r2SCAN run on diamond cubic Si (space group Fd-3m), S on Si's site next to interstitial Cl, charge 0, Cs symmetry, atom: the defect's Cl, with 1 Si as neighbours finished: largest eigenvalue of the on-site force-constant matrix (all other atoms held fixed) = 15.7 eV/Å², second-largest eigenvalue of the single-atom Hessian (all other atoms frozen) = 2.54 eV/Å², on-site force constant along the softest direction (all other atoms fixed) = 0.86 eV/Å²
r2SCAN run on 4H-carborundum (space group P63mc, No. 186), Mg-Cl pair (Mg_Si–Cl_C), 4H polytype, charge 0, C1 symmetry, atom: the defect's Mg, with 3 C and 1 Cl as neighbours finished: largest eigenvalue of the on-site force-constant matrix (all other atoms held fixed) = 18.2 eV/Å², second-largest eigenvalue of the single-atom Hessian (all other atoms frozen) = 17.4 eV/Å², on-site force constant along the softest direction (all other atoms fixed) = 10.9 eV/Å²
r2SCAN run on monoclinic zirconium(IV) oxide (space group P21/c, No. 14), O-Si pair (O_i–Si_Zr), charge +1, at a 3-fold site of O, C1 symmetry, atom: the defect's O, with 1 O, 1 Si and 1 Zr as neighbours finished: largest eigenvalue of the on-site force-constant matrix (all other atoms held fixed) = 35.9 eV/Å², second-largest eigenvalue of the single-atom Hessian (all other atoms frozen) = 14.5 eV/Å², on-site force constant along the softest direction (all other atoms fixed) = 4.23 eV/Å²
r2SCAN run on wurtzite zinc monoxide (space group P63mc, No. 186), Li-Ag pair (Li_i–Ag_Zn), charge +1, Cs symmetry, atom: the defect's Li, with 3 O, 5 Zn and 1 Ag as neighbours finished: largest eigenvalue of the on-site force-constant matrix (all other atoms held fixed) = 10.4 eV/Å², second-largest eigenvalue of the single-atom Hessian (all other atoms frozen) = 5.31 eV/Å², on-site force constant along the softest direction (all other atoms fixed) = 3.37 eV/Å²
r2SCAN run on zinc-blende gallium monophosphide (space group F-43m, No. 216), vacancy-Si pair (V_Ga–Si_Ga), charge 0, Cs symmetry, atom: the defect's Si, with 4 P as neighbours (remark: the ground state's spin is unsure; a nearby empty level may soften the modes too much) finished: largest eigenvalue of the on-site force-constant matrix (all other atoms held fixed) = 14.5 eV/Å², second-largest eigenvalue of the single-atom Hessian (all other atoms frozen) = 13.3 eV/Å², on-site force constant along the softest direction (all other atoms fixed) = 12.6 eV/Å²
r2SCAN run on zinc-blende ZnSe (space group F-43m, No. 216), N-Al pair (N_Se–Al_Zn), charge 0, C3v symmetry, atom: the defect's Al, with 1 N and 3 Se as neighbours finished: largest eigenvalue of the on-site force-constant matrix (all other atoms held fixed) = 17.9 eV/Å², second-largest eigenvalue of the single-atom Hessian (all other atoms frozen) = 8.21 eV/Å², on-site force constant along the softest direction (all other atoms fixed) = 8.20 eV/Å²
r2SCAN run on corundum (aluminum(III) oxide), P substitutional on O, charge +1, C1 symmetry, atom: the defect's P, with 1 O and 3 Al as neighbours finished: largest eigenvalue of the on-site force-constant matrix (all other atoms held fixed) = 41.0 eV/Å², second-largest eigenvalue of the single-atom Hessian (all other atoms frozen) = 27.5 eV/Å², on-site force constant along the softest direction (all other atoms fixed) = 14.0 eV/Å²
r2SCAN run on wurtzite GaN (space group P63mc), Mn on Ga's site next to P on N's site, charge 0, C3v symmetry, atom: the defect's P, with 1 Mn and 3 Ga as neighbours finished: largest eigenvalue of the on-site force-constant matrix (all other atoms held fixed) = 19.6 eV/Å², second-largest eigenvalue of the single-atom Hessian (all other atoms frozen) = 18.6 eV/Å², on-site force constant along the softest direction (all other atoms fixed) = 18.5 eV/Å²